Simulation summary

Te(NH2)⁻ formation by electron attachment to gas-phase TeCl(NH2) with loss of a neutral chlorine atom / PBE0-D3(BJ)//ωB97X-D3(BJ) (remark: not checked against measurements) / thermochemical threshold Eth(0 K) 1.28 eV
CH2 on clean Ir(111), 0.98 intact molecules per nm² / r2SCAN+rVV10 (remark: this method missed its lab check; at best metastable, as a reacted form is lower in r2SCAN+rVV10) / E_slab+ads − E_slab − E_ads,free -4.26 eV
dissociative electron capture by TiF yielding Ti⁻ + F in the gas phase / ωB97M-V//ωB97X-D3(BJ) (remark: not checked against measurements) / thermochemical threshold Eth(0 K) 5.68 eV
Pca2₁ HfO2 with 6.25% Ce on the cation sites, stress-free, single Hf30Ce2O64 special quasirandom structure, collective polarization reversal through the Pbcm intermediate with oxygen crossing the cation planes / DFT (r2SCAN) (remark: not checked against measurements) / switching barrier Eb 177.3 meV per formula unit / energy difference between the reversed and initial states at fixed dopant positions -0.1 meV per formula unit / Psp (half the switching charge along c) 70.6 μC cm⁻²
corundum (aluminum(III) oxide), boron in an interstitial position (B_i) / r2SCAN with HSE06 band edges (remark: a lower state may be missing; an unsure finite-size correction; the host's gap may be too narrow) / (3+/+) charge transition level above the VBM 5.19 eV / (3+/+) charge transition level below the CBM 2.92 eV
non-crystalline Ga2O3, O atom (bonded to 3 Ga; 2.71 Å from the defect) at interstitial H (charge -1; as a hydroxyl; nearest metals Ga at 2.3 Å, Ga at 2.5 Å, Ga at 2.6 Å, Ga at 2.9 Å and Ga at 3.2 Å) / DFT (r2SCAN) (remark: not checked against measurements; a learned potential made the glass; metals trap two of the electrons, and in HSE06 such forms are almost never as stable as charge +1; includes a lasting rearrangement of the glass; without the cell's charged background, about 0.2 eV higher per unit of positive charge; with the core hole its sign may differ) / initial-state ΔBE(O 1s) vs. the O mean in the defect-free film -0.23 eV / initial-state O 1s core-level binding energy shift relative to the same atom in the defect-free structure -0.21 eV
hydrogen-passivated Si(100)-2×1 surface with a single H on every dimer atom, O atom (in C5H6F3O2; bonded to C, and to Si of the surface; accepting an H bond from O) of reacted trifluoroacetylacetone (enol) (turned into C5H6F3O2 (with H from the slab, on Si)), areal coverage of 0.85 per square nanometer / HSE06 ΔSCF on r2SCAN+rVV10 geometries (remark: its lab check passed, but had no case like this; other products may be lower) / oxygen 1s ionisation energy referred to the adsorbate-free surface's vacuum level after calibration against a single measured line 536.82 eV
clean (111)A surface of GaAs with 2×2 reconstruction, neutral Zn atom on Ga's site, A = 1.66 nm² per surface cell / rev-vdW-DF2//r2SCAN+rVV10 (remark: r2SCAN+rVV10 missed its lab check; a carrier lies partly on the slab's underside) / segregation energy from the fifth atomic layer to the top atomic layer (negative if favourable) -0.17 eV / third-atomic-layer segregation energy referenced to the fifth atomic layer (negative if exothermic) -0.06 eV
gallium monoarsenide (GaAs), chromium at the gallium position (CrGa), net magnetization 3 μB (q = 0), 4 μB (q = -1) / DD-r2SCAN (remark: such values missed their lab check) / vertical photoluminescence energy for electron capture at charge 0 0.47 eV / vertical optical transition energy for electron ionization at q = -1 0.73 eV / Eem for hole capture at q = -1 (vertical, if radiative) 0.62 eV / Franck-Condon photoionization energy for hole release from charge 0 0.87 eV
the gas-phase reaction [MgPh2]2 → 2 MgPh2 / a collision-limit estimate on ωB97M-V//PBE0-D3(BJ) (remark: not checked against measurements) / log10 of the upper-bound first-order rate constant (s⁻¹) in the high-pressure limit at 200 °C 3.8 / log10 of the upper-bound first-order rate constant (s⁻¹) in the high-pressure limit at 300 °C 6.6 / log10 of the upper-bound first-order rate constant (s⁻¹) in the high-pressure limit at 400 °C 8.6
unsupported (101) nanosheet comprising 8 cationic layers of orthorhombic Pca21-ZrO2, polar axis c, with 1 × (O²⁻ added on the positive face and O²⁻ taken off on the negative face) per 37 Å² cell / r2SCAN+rVV10 (remark: not checked against measurements) / percentage change from bulk in the separation of cation layers 7 and 8 (labelled from the positively polarised face) -6.8 %
amorphous SiO2 with 4.1 OH per nm², reaction Ru(tmm)(CO)3 → Ru(tmm)(CO)2* + CO (Ru(tmm)(CO)3 = tricarbonyl(trimethylenemethane)ruthenium) at a full inhibitor layer of (dimethylamino)trimethylsilane (bound by SiMe3(NMe2) + H* → SiC3H9* + C2H7N; 2.8 per nm²), less one molecule per cell,, 1.45 nm² cell / r2SCAN+rVV10 (remark: one patch of a glass that a learned potential made; the slab has a lower form) / Bader charge of the reacting O atom at the transition state -1.46 e / Bader charge of the reacting Ru atom at the transition state 0.87 e / Bader charge of the reacting C atom at the transition state 1.15 e
isolated neutral Os–Au atom pair, lowest-energy spin-unrestricted solution found / scalar-relativistic ωB97M-V (remark: unlike r2SCAN's) / number of spin-up minus spin-down electrons with the atoms 2 Å apart 3 / number of spin-up minus spin-down electrons with the atoms 2.2 Å apart 3 / number of spin-up minus spin-down electrons with the atoms 2.4 Å apart 3
theta-tantalum(III) nitride, vacancy–oxygen defect pair (VN–ON), in the lowest-lying minimum on its diffusion path / DFT (PBEsol) (remark: not checked against measurements) / on-site magnetic moment of the solute 0.0 Bohr magnetons / difference in total spin moment between the defective and perfect supercells, M(defect) − M(perfect) 0.0 Bohr magnetons
aqueous species Ru(NH3)3(H2O)3²⁺, octahedral coordination, spin singlet / ωB97M-V/SMD//B3LYP-D4 with 12 explicit outer waters / total outer-water charge (IAO) 0.33 e
bare rutile-phase TiO2(110) slab, reaction Ti(CF3COO)4* + 4 H* (on O) → Ti vacancy holding 4 H + Ti(CF3COO)4(g) at a top Ti atom (originally bonded to 5 O), surface area of 1.15 nm² per cell / r2SCAN+rVV10 (remark: not checked against measurements; a state may be metastable; crowded by its periodic images; sensitive to the slab's thickness) / desorption energy (E_des) of the etch product 4.21 eV